Computed values

Compound & Space group & Theory & Average DOS within approximately ±0.2 eV of the Fermi level [states/eV per atom] \\
\hline
orthorhombic MnVP$_2$ & #31 & LDA & 0.752 \\